{"formula": "Cs3SeO4H", "sg": "No. 215", "xc": "r²SCAN", "volume [Å³ per atom]": 25.4}
{"formula": "MgYZn2In", "sg": "I-4m2", "xc": "HSE", "volume [Å³ per atom]": 21.2}
{"formula": "Cu2SrBaS2F2", "sg": "No. 99", "xc": "PET-MAD-S 1.6 (machine-learned potential)", "volume [Å³ per atom]": 17.8}
{"formula": "In2Pt3S2", "sg": "No. 166", "xc": "r²SCAN", "volume [Å³ per atom]": 19.3}
{"formula": "NbW2HfSi4", "sg": "No. 6", "xc": "MACE-MPA-0 (machine-learned potential)", "volume [Å³ per atom]": 15.2}
{"formula": "TaBiBa2O6", "sg": "No. 12", "xc": "HSE", "volume [Å³ per atom]": 15.7}
{"formula": "antiperovskite AlY3C", "xc": "GGA-PBEsol", "volume [Å³ per atom]": 22.6}
{"formula": "Cu2GeSe2Te", "sg": "No. 44", "xc": "optB88-vdW", "volume [Å³ per atom]": 24.6}
{"formula": "PdSrSb", "sg": "No. 187", "xc": "TM", "volume [Å³ per atom]": 26.3}
{"formula": "AlIr2Sr2Si", "sg": "No. 99", "xc": "LDA", "volume [Å³ per atom]": 21.9}
{"formula": "Ga2Al2As2PSb", "sg": "P2", "xc": "HSE", "volume [Å³ per atom]": 23.7}
{"formula": "Ba3CaO4", "sg": "Pm-3m", "xc": "rigid-ion Morse (force field)", "volume [Å³ per atom]": 19.2}
{"formula": "Ga4PAsSb2", "sg": "No. 25", "case": "+0.75% axial strain in the [010] direction", "xc": "SevenNet-0+D3(BJ) (machine-learned potential)", "volume [Å³ per atom]": 24.8}
{"formula": "LuBa2PO6", "sg": "No. 225", "xc": "HSE", "volume [Å³ per atom]": 12.5}
{"formula": "Li4Pt2Ba", "sg": "No. 139", "xc": "MACE-MPA-0 (machine-learned potential)", "volume [Å³ per atom]": 17.9}
{"formula": "TaCuAg2Te4", "sg": "No. 111", "xc": "LDA", "volume [Å³ per atom]": 27.6}
{"formula": "NbTiHfN3", "sg": "No. 107", "xc": "HSE12s", "volume [Å³ per atom]": 10.5}
{"formula": "TaHfSi", "sg": "No. 46", "xc": "PET-OMat-S (machine-learned potential)", "volume [Å³ per atom]": 17.3}
{"formula": "ZrSc2CaO6", "sg": "No. 146", "xc": "GGA-PBEsol", "volume [Å³ per atom]": 12.3}
{"formula": "ZnIr2Hf", "sg": "No. 123", "xc": "HSE", "volume [Å³ per atom]": 15.3}
{"formula": "AlGaIn2Sb3As", "sg": "No. 1", "case": "+1% (001) biaxial strain", "xc": "PBEsol0", "volume [Å³ per atom]": 29.5}
{"formula": "BaC2", "sg": "C2/c", "xc": "HSE", "volume [Å³ per atom]": 23.3}
{"formula": "TlCsO2", "sg": "No. 166", "xc": "SevenNet-0 (machine-learned potential)", "volume [Å³ per atom]": 19.1}
{"formula": "Na2CsI3", "sg": "No. 164", "xc": "r²SCAN", "volume [Å³ per atom]": 40.8}
{"formula": "Ga2In3P3As2", "sg": "No. 160", "xc": "MACE-MPA-0 (machine-learned potential)", "volume [Å³ per atom]": 25.5}
{"formula": "CoLuPO", "sg": "No. 129", "case": "-1.5% (001) biaxial strain", "xc": "r2SCAN+rVV10", "volume [Å³ per atom]": 13.4}
{"formula": "Pt3LaP", "sg": "No. 99", "xc": "GGA-PBEsol", "volume [Å³ per atom]": 17.9}
{"formula": "Be2CsCl5", "sg": "No. 5", "xc": "PET-OMat-S (machine-learned potential)", "volume [Å³ per atom]": 27.5}
{"formula": "VTi3Ta2C3", "sg": "No. 156", "xc": "r²SCAN", "volume [Å³ per atom]": 13.0}
{"formula": "CdPt2Mg", "sg": "No. 139", "xc": "MACE-MPA-0 (machine-learned potential)", "volume [Å³ per atom]": 16.8}
{"formula": "SnSe3", "sg": "P4/mmm", "xc": "HSE", "volume [Å³ per atom]": 24.1}
{"formula": "AlCaSr2", "sg": "No. 123", "xc": "OFR2", "volume [Å³ per atom]": 38.6}